Calculated properties

interstitial H in amorphous In-Mg oxide (In:Mg = 5:1), mean over samples; HSE06 + transition-state theory with r²SCAN prefactors (remark: a learned potential made the glass; the activation energy is too high, to judge by measurements on In-Ga-Zn oxides); log10 of the defect's diffusivity in cm²/s (at 100 °C, Fermi level at the conduction band minimum, with trapping at charge -1) -18.2; log10 of the defect's diffusivity in cm²/s (at 200 °C, Fermi level at the conduction band minimum, with trapping at charge -1) -14.7; log10 of the defect's diffusivity in cm²/s (at 300 °C, Fermi level at the conduction band minimum, with trapping at charge -1) -12.4; log10 of the defect's diffusivity in cm²/s (at 400 °C, Fermi level at the conduction band minimum, with trapping at charge -1) -10.8
hydrogen interstitial (H_i) in a-In-Sn-Zn-O with In:Sn:Zn = 1:1:1, 150-atom sample no. 1; r²SCAN + transition-state theory (remark: a learned potential made the glass; the activation energy is too high, to judge by measurements on In-Ga-Zn oxides); log10 of the defect's diffusivity in cm²/s (charge +1, at 100 °C) -20.9; log10 of the defect's diffusivity in cm²/s (charge +1, at 200 °C) -17.0; log10 of the defect's diffusivity in cm²/s (charge +1, at 300 °C) -14.4; log10 of the defect's diffusivity in cm²/s (charge +1, at 400 °C) -12.6
interstitial H in non-crystalline Sn-Zn oxide of metal ratio Sn:Zn = 1:2, 154-atom sample no. 2; r²SCAN + transition-state theory (remark: a learned potential made the glass; the activation energy is too high, to judge by measurements on In-Ga-Zn oxides); log10 of the defect's diffusivity in cm²/s (charge +1, at 100 °C) -14.4; log10 of the defect's diffusivity in cm²/s (charge +1, at 200 °C) -11.4; log10 of the defect's diffusivity in cm²/s (charge +1, at 300 °C) -9.5; log10 of the defect's diffusivity in cm²/s (charge +1, at 400 °C) -8.3
H_i in low-density a-InGaZnO₄ (ρ = 4.75 g/cm³), 168-atom sample no. 4; HSE06 + transition-state theory with r²SCAN prefactors (remark: a learned potential made the glass; the activation energy is too high, to judge by measurements); log10 of the defect's diffusivity in cm²/s (at 100 °C, Fermi level at the conduction band minimum, with trapping at charge -1) -16.1; log10 of the defect's diffusivity in cm²/s (at 200 °C, Fermi level at the conduction band minimum, with trapping at charge -1) -13.0; log10 of the defect's diffusivity in cm²/s (at 300 °C, Fermi level at the conduction band minimum, with trapping at charge -1) -11.0; log10 of the defect's diffusivity in cm²/s (at 400 °C, Fermi level at the conduction band minimum, with trapping at charge -1) -9.7